We ran rev-vdW-DF2 on the band of the C-C stretch of CH bonded to two C and Ru (the lower in wavenumber of 2 such; one mode per cell) at the reacting site before the step O-Ru(C5H5)* + H2O + H2O → O-Ru(OH)* + CpH + H2O (earlier: RuCp2 binds at O-H and loses Cp as CpH) on α-cristobalite SiO2(101) surface with 4.9 single silanol groups per nm² (supercell cross-section 1.6 nm²) (remark: such values missed their lab check in r2SCAN+rVV10) and found that its harmonic wavenumber is 1095 cm-1.